{"formula": "cubic TiCo7", "sg": "#225", "case": "(110) facet", "xc": "r²SCAN", "γ_surf [J/m^2]": 2.66}